Simulation summary

Q: What does PBE give for Sn2FeNbO6 (space group No. 123) (remark: not the ground state)?
A: The magnetic moment per atom is 0.37 μB per atom.

Q: What does PBEsol give for BaNi2AsP (space group No. 107)?
A: The calculated energy gap is 0.00 eV.

Q: What does AM05+U give for SnZnO2 (space group No. 156) (12 GPa) (remark: doubtful: it includes the strain energy of another functional's geometry)?
A: The H − H(R-3m) is -47.73 meV atom⁻¹.

Task: estimate the HSEsol result for BaCaZr2O6 (space group No. 65).
Answer: calculated minimum direct energy gap 4.834 eV

Task: estimate the PBE result for KLuAlTaO6 (space group No. 99).
Answer: calculated density 7.191 g cm⁻³, avg. NN distance rNN 2.066 Å, unit-cell parameter a 3.925 Å, lattice parameter c 7.766 Å and average of the 4 shortest interatomic distances from the Lu site 2.331 Å

Q: What does PBEsol give for RuCoRh (space group P3m1)?
A: The total DOS at the Fermi energy is 1.284 states/eV per atom, the mean carrier speed at the Fermi energy is 3.891 10⁵ m/s, the spin polarization ratio near the Fermi energy is -15.08 % and the highest spin moment of any atom is 1.327 Bohr magnetons.

Task: estimate the MACE-MPA-0 (machine-learned potential) result for MgCaZnO3 (space group No. 156).
Answer: bulk modulus B0 91 GPa

Task: estimate the PBE result for Pd3Ni3GeSi2 (space group No. 174) (biaxial ε∥ = -3%, (0001) plane).
Answer: mean density of states in a window of roughly ±0.2 eV centred on EF 0.273 states/eV per atom

Q: What does AM05 give for BaGeO3 (space group Amm2)?
A: The conduction-band effective mass is 0.25 m_0.

Q: What does SevenNet-l3i5 (machine-learned potential) give for Ba2TiSnO6 (space group P4/mmm) (-3% biaxial strain in the (001) plane)?
A: The mean atomic volume is 13.4 Å3/atom.

Task: estimate the r2SCAN result for FeCo9 (space group Amm2).
Answer: mean density of states in a window of roughly ±0.2 eV centred on EF 0.901 states/eV per atom, spin polarization ratio near the Fermi energy -68.47 % and highest spin moment of any atom 2.850 Bohr magnetons

Task: estimate the r2SCAN0 result for Cd2YNbO6 (space group No. 225).
Answer: calculated minimum direct energy gap 1.662 eV

Task: estimate the PBE result for InGa2Sb3 (space group No. 186).
Answer: C44 19.47 GPa, polycrystalline Poisson's ratio ν (Hill average) 0.264, empirically predicted hardness HV 3.478 GPa, longitudinal sound speed in the polycrystalline material 3.670 km/s, S-wave velocity of the polycrystalline material 2.080 km/s and elastic Debye temperature θD 216.4 K

Task: estimate the PBEsol result for YSc2InN4 (space group P4/mmm).
Answer: mean atomic volume 12.4 Å3/atom

Task: estimate the PBEsol result for Pb3SSeTe (space group No. 156).
Answer: conduction-band effective mass 0.12 m_0

Task: estimate the HSE06@PBE result for Li2TlBiCl6 (space group No. 225).
Answer: calculated energy gap 1.86 eV